Simulation summary

Formula & Space group & Theory & Remark & ω$_{max}$(Γ) [cm^-1] \\
\hline
Ti$_2$N$_2$O & Cmc2$_1$ & SevenNet-0 (machine-learned potential) & without LO-TO splitting & 726 \\
SnCSi$_2$O$_8$ & Immm & PBEsol & without LO-TO splitting & 953 \\